DFT results

crystal; space group; case; functional; density of states within about 0.2 eV of the Fermi energy [states/eV per atom]
Sc4RuAg3; P4/mmm; (110) surface, 6.9 Å film; GGA-PBEsol; 0.963